Simulation summary

tetragonal AuHg2AlS4 (I-42m, tetragonal) was studied in mTASK, where its average electron effective mass equals 0.16 m0.
Within DFT-PBEsol, rhombohedral Cs2InBiI6 (R3, rhombohedral) (strained +0.75% in shear between [1-100] and [0001]) (remark: doubtful: the result may have an error that comes from the set-up or the analysis) is found to have an average electron effective mass of 0.12 m0.
Within r2SCAN+D3(BJ), monoclinic C6Br4O6Ru2 (C2/m, monoclinic) (remark: doubtful) is found to have an average electron effective mass of 3.26 m0.
monoclinic In2Hf2O7 (C2/m, monoclinic) (constrained to the Ga2Hf2O7 lattice) was studied in DFT-HSE06, where its average electron effective mass equals 0.44 m0.
Within mBJ, tetragonal CTe2 (P4_2/mnm, tetragonal) (P = 2 GPa) (remark: doubtful) is found to have an average electron effective mass of 0.53 m0.
Within vdW-DF-cx, AlN (F-43m) (at 3 GPa) is found to have an average electron effective mass of 0.37 m0.
Mg3SnSi2O8 (C2/m) was studied in DFT-r2SCAN, where its average electron effective mass equals 2.15 m0.
Ga2CS (P-4m2) was studied in HISS, where its average electron effective mass equals 0.26 m0.
Within HSE06+D3, rhombohedral TiSnPtS6 (R3, rhombohedral) is found to have an average electron effective mass of 1.17 m0.
γ-TeO2 (P2_12_12_1, orthorhombic) (strained +4.5% in shear between [010] and [100]) was studied in DFT-r2SCAN, where its average electron effective mass equals 0.65 m0.
Within MS2, trigonal Ba3MgTa2O9 (P-3m1, trigonal) (P = 6 GPa) is found to have an average electron effective mass of 0.68 m0.
trigonal TeAsBr (P3m1, trigonal) (constrained to the TeAsI lattice) was studied in DFT (LDA), where its average electron effective mass equals 0.20 m0.
orthorhombic Nb2MoO8 (Cmm2, orthorhombic) was studied in DFT-r2SCAN, where its average electron effective mass equals 1.53 m0.
Within DFT-r2SCAN, Mg2LaBiO6 (R3) is found to have an average electron effective mass of 0.54 m0.
trigonal NaLiHfF6 (P312, trigonal) was studied in TPSS (remark: doubtful), where its average electron effective mass equals 4.93 m0.
Within rVV10, monoclinic MnGeCl4 (C2/m, monoclinic) (remark: doubtful) is found to have an average electron effective mass of 2.18 m0.